First-principles data

Crystal	Space group	Case	Functional	Remark	Result
ordered Hf0.5Zr0.5O2	P21/c	-	DFT (PBEsol)	-	average high-frequency dielectric constant 4.939; static refractive index n(0) averaged over directions 2.222
In2Al2BP5(010) slab	Cm	5.8 Å thick film	DFT (PBE)	-	IP 5.33 eV
germanium nitride (Ge3N4)	I-43d	-	DFT (PBEsol)	-	V/N 11.3 Å³/atom
Ti2CN	Pmm2	O at the C position, 12.5% O doping	r2SCAN meta-GGA	doubtful	D(E) averaged from about 0.4 eV below to about 0.4 eV above EF 0.619 states/eV per atom